gaseous SiHCl2Br, name: bromodichlorosilane / binary-encounter-Bethe (BEB) theory on Hartree-Fock orbitals with an ωB97M-V threshold (remark: not checked against measurements) / total electron ionization cross section at 12 eV: 0.108 Å² / total electron ionization cross section at 15 eV: 1.42 Å² / total electron ionization cross section at 20 eV: 4.62 Å² / total electron ionization cross section at 30 eV: 8.89 Å² / total electron ionization cross section at 50 eV: 12.1 Å² / total electron ionization cross section at 70 eV: 12.6 Å²
gaseous SiCl(OMe)3, name: chlorotrimethoxysilane / binary-encounter-Bethe (BEB) theory on Hartree-Fock orbitals with an ωB97M-V threshold (remark: not checked against measurements) / total electron ionization cross section at 12 eV: 0.221 Å² / total electron ionization cross section at 15 eV: 1.45 Å² / total electron ionization cross section at 20 eV: 4.76 Å² / total electron ionization cross section at 30 eV: 10.6 Å² / total electron ionization cross section at 50 eV: 16.0 Å² / total electron ionization cross section at 70 eV: 17.6 Å²
gaseous ReOF3, name: trifluorooxorhenium / binary-encounter-Bethe (BEB) theory on Hartree-Fock orbitals with an ωB97M-V threshold (remark: not checked against measurements; Hartree-Fock's electronic state may differ from DFT's) / total electron ionization cross section at 12 eV: 0.0546 Å² / total electron ionization cross section at 15 eV: 0.196 Å² / total electron ionization cross section at 20 eV: 0.861 Å² / total electron ionization cross section at 30 eV: 3.23 Å² / total electron ionization cross section at 50 eV: 5.84 Å² / total electron ionization cross section at 70 eV: 6.98 Å²
gaseous HfCl4(OH2), name: aquatetrachlorohafnium / binary-encounter-Bethe (BEB) theory on Hartree-Fock orbitals with an ωB97M-V threshold (remark: not checked against measurements; Hartree-Fock's electronic state may differ from DFT's) / total electron ionization cross section at 12 eV: 0.165 Å² / total electron ionization cross section at 15 eV: 1.91 Å² / total electron ionization cross section at 20 eV: 6.33 Å² / total electron ionization cross section at 30 eV: 12.1 Å² / total electron ionization cross section at 50 eV: 16.8 Å² / total electron ionization cross section at 70 eV: 17.8 Å²
gaseous BrO2, name: bromine dioxide / binary-encounter-Bethe (BEB) theory on Hartree-Fock orbitals with an ωB97M-V threshold (remark: not checked against measurements; its ionization threshold is unsure) / total electron ionization cross section at 12 eV: 0.0617 Å² / total electron ionization cross section at 15 eV: 0.364 Å² / total electron ionization cross section at 20 eV: 1.32 Å² / total electron ionization cross section at 30 eV: 3.14 Å² / total electron ionization cross section at 50 eV: 4.94 Å² / total electron ionization cross section at 70 eV: 5.57 Å²
gaseous TaOCl3, name: trichlorooxotantalum / binary-encounter-Bethe (BEB) theory on Hartree-Fock orbitals with an ωB97M-V threshold (remark: not checked against measurements; Hartree-Fock's electronic state may differ from DFT's) / total electron ionization cross section at 12 eV: 0.00672 Å² / total electron ionization cross section at 15 eV: 0.990 Å² / total electron ionization cross section at 20 eV: 4.25 Å² / total electron ionization cross section at 30 eV: 8.72 Å² / total electron ionization cross section at 50 eV: 12.5 Å² / total electron ionization cross section at 70 eV: 13.4 Å²
gaseous CFBr3, name: tribromofluoromethane / binary-encounter-Bethe (BEB) theory on Hartree-Fock orbitals with an ωB97M-V threshold (remark: not checked against measurements) / total electron ionization cross section at 12 eV: 0.303 Å² / total electron ionization cross section at 15 eV: 2.11 Å² / total electron ionization cross section at 20 eV: 5.27 Å² / total electron ionization cross section at 30 eV: 9.44 Å² / total electron ionization cross section at 50 eV: 12.8 Å² / total electron ionization cross section at 70 eV: 13.4 Å²
gaseous BH3(OH2), name: aquatrihydridoboron / binary-encounter-Bethe (BEB) theory on Hartree-Fock orbitals with an ωB97M-V threshold (remark: not checked against measurements) / total electron ionization cross section at 12 eV: 0.112 Å² / total electron ionization cross section at 15 eV: 0.815 Å² / total electron ionization cross section at 20 eV: 2.00 Å² / total electron ionization cross section at 30 eV: 3.82 Å² / total electron ionization cross section at 50 eV: 5.25 Å² / total electron ionization cross section at 70 eV: 5.56 Å²
gaseous SiOI2, name: diiodooxosilicon / binary-encounter-Bethe (BEB) theory on Hartree-Fock orbitals with an ωB97M-V threshold (remark: not checked against measurements) / total electron ionization cross section at 12 eV: 0.518 Å² / total electron ionization cross section at 15 eV: 2.60 Å² / total electron ionization cross section at 20 eV: 5.96 Å² / total electron ionization cross section at 30 eV: 10.0 Å² / total electron ionization cross section at 50 eV: 12.8 Å² / total electron ionization cross section at 70 eV: 13.1 Å²
gaseous NiClBr, name: bromochloronickel / binary-encounter-Bethe (BEB) theory on Hartree-Fock orbitals with an ωB97M-V threshold (remark: not checked against measurements; Hartree-Fock's electronic state may differ from DFT's) / total electron ionization cross section at 12 eV: 0.300 Å² / total electron ionization cross section at 15 eV: 1.75 Å² / total electron ionization cross section at 20 eV: 4.17 Å² / total electron ionization cross section at 30 eV: 7.13 Å² / total electron ionization cross section at 50 eV: 9.41 Å² / total electron ionization cross section at 70 eV: 9.78 Å²
gaseous TeO2Cl, name: chlorodioxotellurium / binary-encounter-Bethe (BEB) theory on Hartree-Fock orbitals with an ωB97M-V threshold (remark: not checked against measurements) / total electron ionization cross section at 12 eV: 0.128 Å² / total electron ionization cross section at 15 eV: 0.785 Å² / total electron ionization cross section at 20 eV: 2.71 Å² / total electron ionization cross section at 30 eV: 5.64 Å² / total electron ionization cross section at 50 eV: 8.31 Å² / total electron ionization cross section at 70 eV: 9.06 Å²
gaseous ZnEt(OH), name: ethyl(hydroxo)zinc / binary-encounter-Bethe (BEB) theory on Hartree-Fock orbitals with an ωB97M-V threshold (remark: not checked against measurements) / total electron ionization cross section at 12 eV: 0.262 Å² / total electron ionization cross section at 15 eV: 1.10 Å² / total electron ionization cross section at 20 eV: 3.13 Å² / total electron ionization cross section at 30 eV: 6.21 Å² / total electron ionization cross section at 50 eV: 9.03 Å² / total electron ionization cross section at 70 eV: 9.84 Å²
gaseous Sn(nBu)Cl3, name: butyltrichlorotin / binary-encounter-Bethe (BEB) theory on Hartree-Fock orbitals with an ωB97M-V threshold (remark: not checked against measurements) / total electron ionization cross section at 12 eV: 0.180 Å² / total electron ionization cross section at 15 eV: 2.08 Å² / total electron ionization cross section at 20 eV: 7.36 Å² / total electron ionization cross section at 30 eV: 14.9 Å² / total electron ionization cross section at 50 eV: 21.1 Å² / total electron ionization cross section at 70 eV: 22.3 Å²
gaseous SnO(OH), name: hydroxooxotin / binary-encounter-Bethe (BEB) theory on Hartree-Fock orbitals with an ωB97M-V threshold (remark: not checked against measurements) / total electron ionization cross section at 12 eV: 0.243 Å² / total electron ionization cross section at 15 eV: 0.896 Å² / total electron ionization cross section at 20 eV: 2.30 Å² / total electron ionization cross section at 30 eV: 4.34 Å² / total electron ionization cross section at 50 eV: 6.04 Å² / total electron ionization cross section at 70 eV: 6.49 Å²
gaseous SiMe2Cl2, name: dichlorodimethylsilane / binary-encounter-Bethe (BEB) theory on Hartree-Fock orbitals with an ωB97M-V threshold (remark: not checked against measurements) / total electron ionization cross section at 12 eV: 0.136 Å² / total electron ionization cross section at 15 eV: 1.32 Å² / total electron ionization cross section at 20 eV: 4.77 Å² / total electron ionization cross section at 30 eV: 9.70 Å² / total electron ionization cross section at 50 eV: 13.7 Å² / total electron ionization cross section at 70 eV: 14.5 Å²
gaseous PtOBr, name: bromooxoplatinum / binary-encounter-Bethe (BEB) theory on Hartree-Fock orbitals with an ωB97M-V threshold (remark: not checked against measurements; its ionization threshold is unsure; Hartree-Fock's electronic state may differ from DFT's; a ground state's spin is unsure; spin-contaminated) / total electron ionization cross section at 12 eV: 0.433 Å² / total electron ionization cross section at 15 eV: 1.62 Å² / total electron ionization cross section at 20 eV: 3.89 Å² / total electron ionization cross section at 30 eV: 6.98 Å² / total electron ionization cross section at 50 eV: 9.51 Å² / total electron ionization cross section at 70 eV: 10.1 Å²
gaseous RuH2Cl2, name: dichlorodihydridoruthenium / binary-encounter-Bethe (BEB) theory on Hartree-Fock orbitals with an ωB97M-V threshold (remark: not checked against measurements; Hartree-Fock's electronic state may differ from DFT's) / total electron ionization cross section at 12 eV: 0.218 Å² / total electron ionization cross section at 15 eV: 1.35 Å² / total electron ionization cross section at 20 eV: 4.16 Å² / total electron ionization cross section at 30 eV: 7.89 Å² / total electron ionization cross section at 50 eV: 10.9 Å² / total electron ionization cross section at 70 eV: 11.4 Å²
gaseous ClCO, name: chloroformyl radical / binary-encounter-Bethe (BEB) theory on Hartree-Fock orbitals with an ωB97M-V threshold (remark: not checked against measurements) / total electron ionization cross section at 12 eV: 0.102 Å² / total electron ionization cross section at 15 eV: 0.454 Å² / total electron ionization cross section at 20 eV: 1.48 Å² / total electron ionization cross section at 30 eV: 3.32 Å² / total electron ionization cross section at 50 eV: 5.05 Å² / total electron ionization cross section at 70 eV: 5.56 Å²
gaseous AlH3(OH2), name: aquatrihydridoaluminium / binary-encounter-Bethe (BEB) theory on Hartree-Fock orbitals with an ωB97M-V threshold (remark: not checked against measurements) / total electron ionization cross section at 12 eV: 0.521 Å² / total electron ionization cross section at 15 eV: 1.62 Å² / total electron ionization cross section at 20 eV: 3.27 Å² / total electron ionization cross section at 30 eV: 5.37 Å² / total electron ionization cross section at 50 eV: 6.69 Å² / total electron ionization cross section at 70 eV: 6.78 Å²
gaseous HBr, name: hydrogen bromide / binary-encounter-Bethe (BEB) theory on Hartree-Fock orbitals with an ωB97M-V threshold (remark: not checked against measurements) / total electron ionization cross section at 12 eV: 0.127 Å² / total electron ionization cross section at 15 eV: 0.889 Å² / total electron ionization cross section at 20 eV: 2.11 Å² / total electron ionization cross section at 30 eV: 3.55 Å² / total electron ionization cross section at 50 eV: 4.52 Å² / total electron ionization cross section at 70 eV: 4.58 Å²
gaseous SnCl(OMe), name: chloro(methoxo)tin / binary-encounter-Bethe (BEB) theory on Hartree-Fock orbitals with an ωB97M-V threshold (remark: not checked against measurements) / total electron ionization cross section at 12 eV: 0.371 Å² / total electron ionization cross section at 15 eV: 1.80 Å² / total electron ionization cross section at 20 eV: 4.41 Å² / total electron ionization cross section at 30 eV: 7.95 Å² / total electron ionization cross section at 50 eV: 10.7 Å² / total electron ionization cross section at 70 eV: 11.2 Å²
gaseous CaF2, name: calcium difluoride / binary-encounter-Bethe (BEB) theory on Hartree-Fock orbitals with an ωB97M-V threshold (remark: not checked against measurements) / total electron ionization cross section at 12 eV: 0.00577 Å² / total electron ionization cross section at 15 eV: 0.478 Å² / total electron ionization cross section at 20 eV: 1.59 Å² / total electron ionization cross section at 30 eV: 3.14 Å² / total electron ionization cross section at 50 eV: 4.57 Å² / total electron ionization cross section at 70 eV: 5.10 Å²
gaseous NbCl5(AsH3), name: (arsine)pentachloroniobium / binary-encounter-Bethe (BEB) theory on Hartree-Fock orbitals with an ωB97M-V threshold (remark: not checked against measurements; Hartree-Fock's electronic state may differ from DFT's) / total electron ionization cross section at 12 eV: 0.285 Å² / total electron ionization cross section at 15 eV: 2.40 Å² / total electron ionization cross section at 20 eV: 8.34 Å² / total electron ionization cross section at 30 eV: 16.1 Å² / total electron ionization cross section at 50 eV: 22.2 Å² / total electron ionization cross section at 70 eV: 23.2 Å²
gaseous H2S2, name: disulfane / binary-encounter-Bethe (BEB) theory on Hartree-Fock orbitals with an ωB97M-V threshold (remark: not checked against measurements) / total electron ionization cross section at 12 eV: 0.692 Å² / total electron ionization cross section at 15 eV: 1.82 Å² / total electron ionization cross section at 20 eV: 3.83 Å² / total electron ionization cross section at 30 eV: 6.28 Å² / total electron ionization cross section at 50 eV: 7.98 Å² / total electron ionization cross section at 70 eV: 8.07 Å²
gaseous InF2, name: indium difluoride / binary-encounter-Bethe (BEB) theory on Hartree-Fock orbitals with an ωB97M-V threshold (remark: not checked against measurements) / total electron ionization cross section at 12 eV: 0.129 Å² / total electron ionization cross section at 15 eV: 0.319 Å² / total electron ionization cross section at 20 eV: 1.14 Å² / total electron ionization cross section at 30 eV: 2.63 Å² / total electron ionization cross section at 50 eV: 4.44 Å² / total electron ionization cross section at 70 eV: 5.21 Å²
gaseous SbCl2Br, name: bromodichloroantimony / binary-encounter-Bethe (BEB) theory on Hartree-Fock orbitals with an ωB97M-V threshold (remark: not checked against measurements) / total electron ionization cross section at 12 eV: 0.321 Å² / total electron ionization cross section at 15 eV: 2.11 Å² / total electron ionization cross section at 20 eV: 5.75 Å² / total electron ionization cross section at 30 eV: 10.2 Å² / total electron ionization cross section at 50 eV: 13.5 Å² / total electron ionization cross section at 70 eV: 13.8 Å²
gaseous Si(iPr)F3, name: trifluoro(isopropyl)silane / binary-encounter-Bethe (BEB) theory on Hartree-Fock orbitals with an ωB97M-V threshold (remark: not checked against measurements) / total electron ionization cross section at 12 eV: 0.0595 Å² / total electron ionization cross section at 15 eV: 0.509 Å² / total electron ionization cross section at 20 eV: 2.35 Å² / total electron ionization cross section at 30 eV: 6.42 Å² / total electron ionization cross section at 50 eV: 10.5 Å² / total electron ionization cross section at 70 eV: 11.9 Å²
gaseous GaH(OMe)2, name: hydridodimethoxogallium / binary-encounter-Bethe (BEB) theory on Hartree-Fock orbitals with an ωB97M-V threshold (remark: not checked against measurements) / total electron ionization cross section at 12 eV: 0.192 Å² / total electron ionization cross section at 15 eV: 1.09 Å² / total electron ionization cross section at 20 eV: 3.30 Å² / total electron ionization cross section at 30 eV: 6.96 Å² / total electron ionization cross section at 50 eV: 10.4 Å² / total electron ionization cross section at 70 eV: 11.5 Å²
gaseous CF2ClBr, name: bromochlorodifluoromethane / binary-encounter-Bethe (BEB) theory on Hartree-Fock orbitals with an ωB97M-V threshold (remark: not checked against measurements) / total electron ionization cross section at 12 eV: 0.0818 Å² / total electron ionization cross section at 15 eV: 0.902 Å² / total electron ionization cross section at 20 eV: 2.75 Å² / total electron ionization cross section at 30 eV: 5.73 Å² / total electron ionization cross section at 50 eV: 8.57 Å² / total electron ionization cross section at 70 eV: 9.42 Å²
gaseous AlCl3(NHMe2), name: trichloro(dimethylamine)aluminium / binary-encounter-Bethe (BEB) theory on Hartree-Fock orbitals with an ωB97M-V threshold (remark: not checked against measurements) / total electron ionization cross section at 12 eV: 0.151 Å² / total electron ionization cross section at 15 eV: 2.08 Å² / total electron ionization cross section at 20 eV: 6.44 Å² / total electron ionization cross section at 30 eV: 12.7 Å² / total electron ionization cross section at 50 eV: 17.9 Å² / total electron ionization cross section at 70 eV: 19.0 Å²
gaseous ScCl3(CO), name: carbonyltrichloroscandium / binary-encounter-Bethe (BEB) theory on Hartree-Fock orbitals with an ωB97M-V threshold (remark: not checked against measurements; Hartree-Fock's electronic state may differ from DFT's) / total electron ionization cross section at 12 eV: 0.0694 Å² / total electron ionization cross section at 15 eV: 1.60 Å² / total electron ionization cross section at 20 eV: 5.02 Å² / total electron ionization cross section at 30 eV: 9.70 Å² / total electron ionization cross section at 50 eV: 13.6 Å² / total electron ionization cross section at 70 eV: 14.4 Å²
gaseous SbO2Cl, name: chlorodioxoantimony / binary-encounter-Bethe (BEB) theory on Hartree-Fock orbitals with an ωB97M-V threshold (remark: not checked against measurements) / total electron ionization cross section at 12 eV: 0.0386 Å² / total electron ionization cross section at 15 eV: 0.520 Å² / total electron ionization cross section at 20 eV: 2.43 Å² / total electron ionization cross section at 30 eV: 5.33 Å² / total electron ionization cross section at 50 eV: 7.94 Å² / total electron ionization cross section at 70 eV: 8.69 Å²